{"compound": "PbCd5S2Se4", "space_group": "Cm", "system": "neutral Se vacancy (site 2 of 4), 36-atom cell, from the pure elements", "method": "hybrid DFT (HSE06)", "formation energy [eV]": 3.31}
{"compound": "FeCoSi", "space_group": "P6̄2m", "system": "neutral antisite Fe on the Co sublattice, 27 atoms per supercell, pure elements as reference", "method": "MS-PBEl", "remark": "doubtful: it includes the strain energy of another functional's geometry", "formation energy [eV]": 0.20}
{"compound": "Hf₂MoGa₅", "space_group": "I4/mmm", "system": "neutral antisite Ga on the Mo sublattice, 32 atoms per supercell, pure elements as reference", "method": "DFT (PBEsol)", "formation energy [eV]": -1.11}
{"compound": "In₃Ga₅TeSe₇", "space_group": "P3m1", "system": "neutral vacant Ga site (site 1 of 5), 48 atoms per supercell, pure elements as reference", "method": "rVV10", "formation energy [eV]": 2.63}